Li2PtO2 in Immm | phonons at Γ and the response to a field (r2SCAN) | static dielectric constant εs (AMSET input) 13.6 | effective polar phonon energy 62 meV
Ba2In2O5 in Ima2 | phonons at Γ and the response to a field (r2SCAN) | static dielectric constant εs (AMSET input) 14.3 | effective polar phonon energy 50 meV
CuGa3As2Te2 in C2, temperature: 600, bands: hse06, carriers: electrons, doping: 19 | phonons at Γ and the response to a field (r2SCAN) | static dielectric constant εs (AMSET input) 15.3 | effective polar phonon energy 25 meV
TlBrF in P4/mbm, temperature: 900, bands: hse06, carriers: holes, doping: 19 | phonons at Γ and the response to a field (r2SCAN) | static dielectric constant εs (AMSET input) 20.9 | effective polar phonon energy 13 meV
Na2SiS3 in Cmc2_1 | phonons at Γ and the response to a field (r2SCAN) | static dielectric constant εs (AMSET input) 6.3 | effective polar phonon energy 37 meV
wurtzite-stannite copper zinc silicon selenide | phonons at Γ and the response to a field (r2SCAN) | static dielectric constant εs (AMSET input) 10.1 | effective polar phonon energy 28 meV
Ca3SnSe4 in R-3m, temperature: 600, bands: hse06, carriers: holes, doping: 19 | phonons at Γ and the response to a field (r2SCAN+rVV10) | static dielectric constant εs (AMSET input) 24.5 | effective polar phonon energy 22 meV
NaBeAs in P63/mmc, temperature: 900, bands: hse06, carriers: holes, doping: 19 | phonons at Γ and the response to a field (r2SCAN+rVV10) | static dielectric constant εs (AMSET input) 10.8 | effective polar phonon energy 29 meV
Hg2WO4 (mercurous tungstate) in C2/c, temperature: 900, bands: hse06, carriers: holes, doping: 19 | phonons at Γ and the response to a field (r2SCAN+U) | static dielectric constant εs (AMSET input) 16.0 | effective polar phonon energy 32 meV
Ag2MgSiSe4 in I-4 | phonons at Γ and the response to a field (r2SCAN+rVV10) | static dielectric constant εs (AMSET input) 8.5 | effective polar phonon energy 25 meV
AgZnGaS3 in I-42d, temperature: 600, bands: hse06, carriers: electrons, doping: 19 | phonons at Γ and the response to a field (r2SCAN) | static dielectric constant εs (AMSET input) 9.0 | effective polar phonon energy 39 meV
K2Mg3SiP4 in Ibam, temperature: 900, bands: hse06, carriers: holes, doping: 19 | phonons at Γ and the response to a field (r2SCAN) | static dielectric constant εs (AMSET input) 12.1 | effective polar phonon energy 23 meV
kesterite Ag2ZnSiS4 | phonons at Γ and the response to a field (r2SCAN+rVV10) | static dielectric constant εs (AMSET input) 8.4 | effective polar phonon energy 35 meV
BiPdSbO6 in P312 | phonons at Γ and the response to a field (r2SCAN) | static dielectric constant εs (AMSET input) 23.4 | effective polar phonon energy 40 meV
tetragonal copper(I) sulfide, temperature: 900, bands: hse06, carriers: electrons, doping: 19 | phonons at Γ and the response to a field (r2SCAN) | static dielectric constant εs (AMSET input) 14.3 | effective polar phonon energy 26 meV
BaTa8O14 in Pbam | phonons at Γ and the response to a field (r2SCAN) | static dielectric constant εs (AMSET input) 24.5 | effective polar phonon energy 56 meV
Cd2ZnSe3 in Cmc2_1, temperature: 900, bands: hse06, carriers: electrons, doping: 19 | phonons at Γ and the response to a field (r2SCAN+rVV10) | static dielectric constant εs (AMSET input) 9.6 | effective polar phonon energy 27 meV
As2Se3 in Pnma | phonons at Γ and the response to a field (r2SCAN+rVV10) | static dielectric constant εs (AMSET input) 89.5 | effective polar phonon energy 17 meV
RhSbSe in P2_13 | phonons at Γ and the response to a field (r2SCAN) | static dielectric constant εs (AMSET input) 24.9 | effective polar phonon energy 26 meV
CsZn4P3 in P4/mmm | phonons at Γ and the response to a field (r2SCAN+rVV10) | static dielectric constant εs (AMSET input) 20.3 | effective polar phonon energy 26 meV
Mg4Te3Se in Pmm2, temperature: 600, bands: hse06, carriers: holes, doping: 19 | phonons at Γ and the response to a field (r2SCAN+rVV10) | static dielectric constant εs (AMSET input) 7.2 | effective polar phonon energy 37 meV
LaGeSe3 in P2_1/c | phonons at Γ and the response to a field (r2SCAN+rVV10) | static dielectric constant εs (AMSET input) 15.5 | effective polar phonon energy 21 meV
corundum-type lutetium sulfide | phonons at Γ and the response to a field (r2SCAN) | static dielectric constant εs (AMSET input) 14.9 | effective polar phonon energy 38 meV
KAgSe in P4/nmm | phonons at Γ and the response to a field (r2SCAN+rVV10) | static dielectric constant εs (AMSET input) 12.1 | effective polar phonon energy 18 meV
stannite CuZn2GaSe4 in I-42m | phonons at Γ and the response to a field (r2SCAN+rVV10) | static dielectric constant εs (AMSET input) 10.2 | effective polar phonon energy 30 meV
Zn2SnO4 in P4122, temperature: 600, bands: hse06, carriers: holes, doping: 19 | phonons at Γ and the response to a field (r2SCAN+rVV10) | static dielectric constant εs (AMSET input) 10.7 | effective polar phonon energy 66 meV
NbI2Br2 in Immm | phonons at Γ and the response to a field (r2SCAN+rVV10) | static dielectric constant εs (AMSET input) 8.7 | effective polar phonon energy 20 meV
CaLu2O4 in Pnma | phonons at Γ and the response to a field (r2SCAN) | static dielectric constant εs (AMSET input) 28.6 | effective polar phonon energy 57 meV
MgHgTe2 in I-42d, temperature: 600, bands: hse06, carriers: holes, doping: 19 | phonons at Γ and the response to a field (r2SCAN+rVV10) | static dielectric constant εs (AMSET input) 12.8 | effective polar phonon energy 13 meV
W3TeO12 in P1 | phonons at Γ and the response to a field (r2SCAN+U) | static dielectric constant εs (AMSET input) 30.8 | effective polar phonon energy 77 meV
HfH2S in R3m | phonons at Γ and the response to a field (r2SCAN+rVV10) | static dielectric constant εs (AMSET input) 35.3 | effective polar phonon energy 87 meV
AgCd2AlS4 in Pmn2_1, temperature: 600, bands: hse06, carriers: electrons, doping: 19 | phonons at Γ and the response to a field (r2SCAN) | static dielectric constant εs (AMSET input) 8.4 | effective polar phonon energy 35 meV